Formula, Space group, Method, Result
BaIn11Ga, "C2/m, monoclinic", r2SCAN meta-GGA, absorption of a small sphere in water (400 to 700 nm) 6.5 μm²/μm³; absorption of a small sphere in water (700 to 1350 nm) 1.6 μm²/μm³
Co3Ge, "Cmcm, orthorhombic", r2SCAN meta-GGA, plasma frequency 5.19 eV; rms Fermi velocity 4.62 ×10⁵ m/s; resistivity times mean free path 10.4 ×10⁻¹⁶ Ω m²; lowest plasma frequency 4.61 eV; highest plasma frequency 5.87 eV; resistivity times mean free path along best axis 6.97 ×10⁻¹⁶ Ω m²